rev-vdW-DF2//r²SCAN+rVV10 run on clean (110) facet of W, reaction Hf(NEtMe)4 → C12H31HfN4* + H* (by C-H scission; Hf(NEtMe)4 = tetrakis(ethylmethylamido)hafnium) at a full inhibitor layer of butylphosphonic acid (bound by BuPO3H2 → PC4H10O3* + ½ H2; 5.4 per nm²), less one molecule per cell,, 1.48 nm² cell (remark: not checked against measurements; the reference layer relaxed to a lower form) finished: reaction energy (from the separated reactants to the adsorbed products) = 2.08 eV
transition-state theory on HSE06-D3(BJ)//r²SCAN+rVV10 run on a-InGaZnO4 (6.9 OH/nm²), reaction O-InMe(dmp)* + H2O → O-In(OH)(dmp)* + CH4 (co-reactant's ligand exchange; following O-H* + InMe2(dmp) → O-InMe(dmp)* + CH4; the grafted In is bonded to two O of the surface; dmp = 3-dimethylaminopropyl), 1.16 nm² cell (remark: r2SCAN+rVV10 missed its lab check on barriers; one patch of a glass that a learned potential made; the barrier may be largely the molecule's release from another site) finished: log10 of the rate of crossing the barrier in s⁻¹ (from the gas at 1 Torr, per free site, 100 °C) = -7.0, log10 of the rate of crossing the barrier in s⁻¹ (from the gas at 1 Torr, per free site, 200 °C) = -5.0, log10 of the rate of crossing the barrier in s⁻¹ (from the gas at 1 Torr, per free site, 300 °C) = -3.7, log10 of the rate of crossing the barrier in s⁻¹ (from the gas at 1 Torr, per free site, 400 °C) = -2.7, log10 of the rate constant of crossing the barrier in s⁻¹ (from the adsorbed state, 100 °C) = -5.3, log10 of the rate constant of crossing the barrier in s⁻¹ (from the adsorbed state, 200 °C) = -1.3
DD-r²SCAN run on α-quartz silicon(IV) oxide (space group P3221), oxygen-site carbon, net spin 1 μB at charge -1 and 0 μB at charge -2 (remark: one vibration describes it poorly; such values missed their lab check) finished: Huang Rhys factor (charge -1, from the geometry of charge -2) = 24, effective phonon energy (charge -1, along the -1/-2 configuration coordinate) = 78 meV, Huang Rhys factor (charge -2, from the geometry of charge -1) = 34, effective phonon energy (charge -2, along the -1/-2 configuration coordinate) = 64 meV, emission width at 0 K (hole capture at charge -2) = 0.55 eV
HISS run on beta-Si3N4 (space group P63/m), Mg on Si's site, net spin 2 μB at charge 0 and 1 μB at charge -1 (remark: this method missed its lab check) finished: transition level above valence band (0/-1) = 0.98 eV, transition level below conduction band (0/-1) = 5.64 eV
ωB97X-D3(BJ) run on gaseous MoOFCl⁺, doublet, cation of: chlorofluorooxomolybdenum finished: harmonic wavenumber (mode 1 of 6 in ascending order) = 127 cm-1, harmonic wavenumber (mode 2 of 6 in ascending order) = 191 cm-1, harmonic wavenumber (mode 3 of 6 in ascending order) = 267 cm-1, harmonic wavenumber (mode 4 of 6 in ascending order) = 513 cm-1, harmonic wavenumber (mode 5 of 6 in ascending order) = 787 cm-1, harmonic wavenumber (mode 6 of 6 in ascending order) = 1173 cm-1
r2SCAN run on C-for-O substitution in the TaN(001)/a-HfO2/TaN(001) stack (excess O: 4.8 nm⁻²), 2.0 Å from the electrode's outer plane at interface 1, at a site bonded to 2 Hf + 1 Ta, 8.0×10¹³ per cm² (remark: one site in one model; only its sign was checked against measurements) finished: shift of the electron barrier (positive if the effective work function rises) = 0.07 eV
r²SCAN-D4//ωB97X-D3(BJ) run on electron-induced cleavage of a free WCl3(NH2) molecule into neutral WCl3, the NH2⁺ fragment ion and 2 outgoing electrons (remark: not checked against measurements) finished: thermochemical threshold energy at 0 K = 14.66 eV
LDA run on Yb-doped polar orthorhombic Hf0.5Zr0.5O2 (Pca2₁) with Yb on 6.25% of cation sites and charge-compensating vacancies on 1.56% of O sites, stress-free, one quasi-random Hf15Zr15Yb2O63 cell, uniform polarization reversal through the tetragonal structure (remark: the same calculation in r2SCAN+rVV10 missed its lab check; real films switch at far lower fields) finished: intrinsic coercive field from the path's steepest slope (forward) = 9.7 MV/cm, intrinsic coercive field from the path's steepest slope (backward) = 8.8 MV/cm
r²SCAN+rVV10//PBE0-D3(BJ) run on gas-phase reaction Ta((CH3)3CN)(N(CH3)2)3 → Ta((CH3)3CN)(N(CH3)2)2 + N(CH3)2 (remark: not checked against measurements) finished: reaction enthalpy at 298 K = 360.7 kJ/mol
PBEsol on r²SCAN geometries run on TaC (space group Fm-3m), Zn migration by the vacancy mechanism, on C's site, paired with a vacancy of C, rich limits set by the pure elements or spontaneous vacancies, ignoring other compounds (remark: the same calculation in r2SCAN missed its lab check; diffusion in real samples may be far faster) finished: activation energy of diffusion with equilibrium vacancies (Ta-rich) = 3.06 eV, activation energy of diffusion with equilibrium vacancies (C-rich) = 3.49 eV
PBE0-D3(BJ) on r²SCAN+rVV10 geometries run on amorphous Nb2O5 network, reaction Nb-O + H2O → Nb-OH + H-O of one molecule with one Nb-O bond, at one 3.99 Å bond picked for a low transition state, with the attacked Nb bonded to 6 O, and the leaving O to 2 Nb at angles of 55° and 167° to the bond (remark: the same calculation in r2SCAN+rVV10 missed its lab check on reaction energies; a learned potential made the glass; other bonds change too; the search is unsure in glasses with a metal; the molecule splits at another bond first; the attacked bond doesn't fully break; counted from a lower form of the glass) finished: reaction energy (from the free gas and the empty glass, negative if favourable) = -1.05 eV
LAK + Landauer transport run on the Σ3 (112)[1-10] symmetric tilt grain boundary in L12 Al3Sc (remark: the same calculation in r2SCAN missed its lab check on pure metals' clean boundaries) finished: specific resistance = 1.77 fΩ m², mean electron reflection probability = 49.9 %, Landauer conductance per area = 0.2812 ×10¹⁵ S/m²